r²SCAN+rVV10 gives the band of the antisymmetric W-F stretch of F bonded to W (mixed with the motion of the slab's own bonds; the higher in wavenumber of 2 such; 2 modes per cell) at the reacting site after the step O-SiMe3* + WF6 → O-WF5* + SiMe3F (earlier: SiMe3(NMe2) binds at O-H and loses NMe2 as HNMe2) on SiO₂(101) (α-cristobalite, 4.9 single silanols/nm²) (A_cell = 1.6 nm²) (remark: not checked against measurements; the product may have lower forms; less sure, as it couples to atoms that were held) an infrared intensity (per cell, field normal to the surface) of 17 km/mol.
DFT-r2SCAN predicts that V2AlC [P63/mmc] (MAX-phase structure, in tension along [10-10], other stresses relaxed) has a true tensile stress (at 1% tensile strain) of 3.06 GPa, a true tensile stress (at 2.5% tensile strain) of 7.42 GPa, a true tensile stress (at 5% tensile strain) of 13.9 GPa, a true tensile stress (at 7.5% tensile strain) of 19.4 GPa, a true tensile stress (at 10% tensile strain) of 23.5 GPa and a true tensile stress (at 12.5% tensile strain) of 26.3 GPa.
ωB97X-D3(BJ) predicts that a ligand-exchange intermediate for TaHCl₄(g) + BH₃(g) → TaH₂Cl₃(g) + BH₂Cl(g) (singlet state, old and new bonds both present) has a Ta-Cl distance (bond that the reaction breaks) of 2.68 Å, a Ta-Cl Mayer bond order (bond that the reaction breaks) of 0.39, a B-H distance (bond that the reaction breaks) of 1.27 Å, a B-H Mayer bond order (bond that the reaction breaks) of 0.61, a Ta-H distance (bond that the reaction forms) of 1.99 Å and a Ta-H Mayer bond order (bond that the reaction forms) of 0.33.
r²SCAN+rVV10 on rev-vdW-DF2 geometries gives an ordered monolayer of the phosphonic acid C6H6F9O3P (R-PO(OH)2 → RPO3H* + H*, R = 1H,1H,2H,2H-perfluorohexyl, H* on a surface anion) on bare monoclinic WO3(001) (1.84 molecules per nm², 1 per cell) (remark: not checked against measurements; protons moved, so the layer isn't quite the equation's product) a reaction energy per molecule (from the uncoated surface and the gas, negative if favourable) of -2.71 eV.
DD-PBE0 on HSE06 geometries gives Os on the Si site in β-trisilicon tetranitride (charge +2, spin 1, about Cs symmetry, nucleus: N with 2 Si at 1.76 to 1.79 Å and 1 Os at 1.86 Å, 1.86 Å from the atom with the most spin, mean of 2 alike) (remark: the ground state is unsure; the sign means little, as η is near 1) a quadrupole coupling eQVzz/h of ¹⁴N of -1.73 MHz.
r²SCAN+rVV10 gives one H2 molecule in amorphous SnO2 (at one cell's bottleneck, in a ring of 4 Sn and 4 O atoms, centred 1.63 Å from the nearest atom of the undisturbed glass, closest contact H to O 1.95 Å) (remark: not checked against measurements; a learned potential made the glass; for the intact gas, which may also react with the glass; a lower path may be missing) a barrier to permeation (highest point of the easiest path through the glass, relative to the free gas) of 2.54 eV, a barrier to diffusion (highest point of the easiest path through the glass, relative to the lowest site) of 2.08 eV and a zero-point correction to the barrier to permeation of 0.22 eV.
DFT-r2SCAN predicts that cleavage on the (111) plane of LiF [Fm-3m] (cut between atomic planes 1.15 Å apart, with Li outermost on one side and F on the other) has a largest atomic magnetic moment (at a rigid opening of 2.6 Å) of 0.26 μB and a largest atomic magnetic moment (at a rigid opening of 3.6 Å) of 0.34 μB.
r²SCAN + one-dimensional multiphonon theory with HSE06 coupling predicts that the Si–vacancy complex (Si_Al–Va_Al) in wurtzite aluminium nitride [P6₃mc] (total magnetization (μB): 3 for q = +1, 2 for q = 0) (remark: the spin is unsure; such values missed their lab check badly, and real capture can be far faster) has a direct multiphonon capture cross-section at 300 K (hole capture at charge 0) of 3.3e-16 cm².
r²SCAN molecular dynamics predicts that the recoil ejection of Mg from the surface of initially bare MgO(100), then modified (O replaced by 2 F: 5.7 per nm²) (kick along the outward normal to the Mg atom, which has 3 Mg-O and 2 Mg-F bonds to the surface and lies 2.27 Å below the highest atom, 1.41 nm² cell at 0 K, one trajectory after a recoil of 13.92 eV) has a gain in potential energy (at 51.69 fs) of 10.84 eV, a gain in potential energy (at 65.86 fs) of 11.10 eV, a gain in potential energy (at 82.29 fs) of 11.25 eV, a gain in potential energy (at 100 fs) of 11.86 eV and a gain in potential energy (at 118 fs) of 11.62 eV.
PBEsol on HSE06 geometries predicts that the Mg–Zn complex (Mg_Ga–Zn_Ga) in zinc-blende gallium monophosphide [F4̄3m] (charge -1, spin 1/2, about Cs symmetry, nucleus: P with 2 Ga at 2.32 Å, 1 Zn at 2.36 Å and 1 Mg at 2.52 Å, with the most spin) (remark: probably depends on the cell's size) has a net spin on the atom (in its Voronoi cell) of 0.182 electrons.
a mean-field microkinetic model on RPBE//rev-vdW-DF2 (worse than guessing on published processes) predicts that thermal ALD of Mo2N on Mo/N-terminated β-Mo2N(001) from MoI4, then NH3 (doses: 10 Pa for 2 s then 100 Pa for 10 s, with 5 s purges) (remark: this model missed its lab check; the model lacks some of a nitride's states, so a lack of growth may be false; growth from the precursor alone may be false; saturation is unsure, as dense layers rebuild the surface; unlimited, CVD-like growth from an endless supply of gas, off the film's composition) has a net Mo growth per cycle (300 °C) of 0.33 atoms/nm², a net N growth per cycle (300 °C) of 0.018 atoms/nm², a net Mo growth per cycle (400 °C) of 18 atoms/nm² and a net N growth per cycle (400 °C) of 0.22 atoms/nm².
DFT-HSE06 gives the Fe–Li complex (Fe_Ga–Li_Ga) in beta-gallium sesquioxide (charge -1, spin 2, on the Ga site with 4 O at a mean 1.84 Å and the Ga site with 6 O at a mean 2.00 Å, about C1 symmetry, nucleus: Ga with 6 O at 1.93 to 2.07 Å, 3.03 Å from the atom with the most spin) (remark: the isotropic part lacks core polarization) a principal ⁶⁹Ga hyperfine value (smallest in size) of 12.8 MHz, a principal ⁶⁹Ga hyperfine value (middle in size) of 12.9 MHz and a principal ⁶⁹Ga hyperfine value (largest in size) of 17.0 MHz.
r²SCAN ΔSCF on r²SCAN+rVV10 geometries predicts that a C atom (in C4H10Al; bonded to 2 H, C and Al) of reacted AlEt3 (split into C4H10Al (on Hf and O) and C2H5 (on Hf)) on clean m-HfO₂(001) (0.95 nm⁻² coverage) (remark: not checked against measurements; the surface is metastable, as it has a lower form; other products may be lower) has a core-level C 1s binding-energy shift (relative to C bonded to 2 H, C and Al in gaseous AlEt3) of -0.55 eV, an initial-state part of the C 1s shift (relative to C bonded to 2 H, C and Al in gaseous AlEt3) of 0.45 eV and a final-state (screening) part of the C 1s shift (relative to C bonded to 2 H, C and Al in gaseous AlEt3) of -1.00 eV.
r²SCAN+rVV10 predicts that the band of the C-H stretch of CH3 bonded to N (the lower in wavenumber of 2 such; 4 modes per cell) at the reacting site after the step SiMe2(NMe2)2 → SiMe2(NMe2)* + NMe2* on bare α-Al2O3(0001) (1.4 nm² cell) (remark: such values missed their lab check in r2SCAN+rVV10; other bonds also changed, which the equation doesn't show; the product may have lower forms) has a harmonic wavenumber (intensity-weighted mean) of 2881 cm-1, an anharmonic wavenumber (Morse estimate) of 2752 cm-1 and a harmonic wavenumber with D in place of H of 2100 cm-1.
r²SCAN+rVV10 predicts that the etch step (*Ge)2(*GeH)GeF + F(g) → (*Ge)2GeF2 + *GeH• (F• breaking the Ge-Ge dimer bond) on Ge(100)-(2×1), with one H on each dimer atom (1.28 nm² cell) has a zero-point correction to the reaction energy (from the separated reactants to the product) of 0.03 eV.
r²SCAN ΔSCF on r²SCAN+rVV10 geometries gives an O atom (in C2H2F3O2; bonded to C, and to Si of the surface) of reacted CF3COOH (turned into C2H2F3O2 (with H from the slab, on Si)) on Si(111) slab with every first-layer Si singly terminated by H (0.87 nm⁻² coverage) (remark: not checked against measurements; other products may be lower) a core-level O 1s binding-energy shift (relative to O bonded to C in gaseous CF3COOH) of -2.60 eV, an initial-state part of the O 1s shift (relative to O bonded to C in gaseous CF3COOH) of -0.15 eV and a final-state (screening) part of the O 1s shift (relative to O bonded to C in gaseous CF3COOH) of -2.45 eV.
CCSD(T)//ωB97X-D3(BJ) gives the gas-phase dissociative electron attachment e⁻ + SnCl2(NMe3) → SnCl2⁻ + NMe3 (remark: not checked against measurements) a thermochemical threshold energy at 0 K of -0.35 eV.
one-shot HSE06 on r²SCAN+rVV10 orbitals and geometries predicts that a free-standing (100) film of 6 cation layers cut from β (C2/m) Ga2O3 (indexed on a 12.2 × 3.0 × 5.8 Å cell, 2×1 cell, bare, doped with 2 Zn for Ga and 1 O vacancy per 35 Å² cell, dopants in the outermost cation layer) (remark: the same calculation in r2SCAN+rVV10 missed its lab check) has a segregation energy from the film's middle (negative if favorable) of -0.431 eV per Zn.
RPBE on rescaled r²SCAN geometries predicts that B trapped at a vacancy of V in VSi2 [P6222] (B next to 4 Si and 3 V, including the vacancy's formation, B taken from B2H6 with release of H2, removed V referred to the pure element) (remark: not checked against measurements) has a solution energy (without zero-point energy) of 4.05 eV and a solution energy (with zero-point energy from r2SCAN) of 3.75 eV.
HSE06 on r²SCAN geometries gives a Ga atom (bonded to 4 O; 3.54 Å from the defect) at an O vacancy holding one H (charge +1; as H on metal; the missing O was bonded to 2 Ga and 1 Zn; nearest metals Ga at 1.7 Å, Ga at 2.2 Å, Zn at 2.7 Å, Ga at 2.9 Å and Ga at 3.5 Å) in amorphous In-Ga-Zn oxide (In:Ga:Zn = 1:4:1) (remark: such values missed their lab check; a learned potential made the glass; the sign means little, as η is near 1) a quadrupole coupling C_Q of ⁷¹Ga of 17.7 MHz.
DFT-r2SCAN predicts that an O atom (bonded to 1 Ga and 3 Zn at 1.88 to 2.10 Å) (the higher in coupling of 2 such) in amorphous multicomponent oxide with In, Ga and Zn cations in a mole ratio of 1:3:6 (defect-free quenched configuration #8) (remark: such values missed their lab check; a learned potential made the glass) has a quadrupole coupling C_Q of ¹⁷O of 2.39 MHz and a field-gradient asymmetry η of 0.40.
DFT-r2SCAN predicts that Ru on the Ti site in rutile titanium(IV) oxide [P4₂/mnm] (total magnetization (μB): 1 for q = +3, 2 for q = +2) (remark: depends on the cell's size; from an extrapolated curve; such barriers missed their lab check, and real ones can be far lower) has a classical capture barrier from the configuration-coordinate curves (electron capture at charge +3) of 1.16 eV and a Marcus capture barrier (electron capture at charge +3) of 1.16 eV.
HISS gives an O vacancy with added H near the interface of amorphous La2O3 on amorphous SiO2 (1.6 Å into the amorphous SiO2 from interface 1) (remark: one site in one model; the defect moves or rebonds away from this site; the passivant doesn't stay bonded at the defect; an unsure charge correction; its depth differs with its charge; not checked against measurements) a binding energy (positive if bound) relative to a free H atom (Fermi level at the VBM of amorphous La2O3) of 6.52 eV and a binding energy (positive if bound) relative to a free H atom (Fermi level at mid-gap of amorphous La2O3) of 3.85 eV.
RPBE//rev-vdW-DF2 predicts that CH3CHCH2 adsorbed on Ir(211) precovered with 7.3 CO per nm² (1.09 nm² cell) (remark: the same calculation in rev-vdW-DF2 missed its lab check on clean surfaces; the layer rearranges into a higher form than its reference, and a lower one may exist; the layer has a lower arrangement that the search missed) has an adsorption energy (negative if bound) of -0.07 eV and a change in adsorption energy from the clean surface (positive if weaker) of 1.03 eV.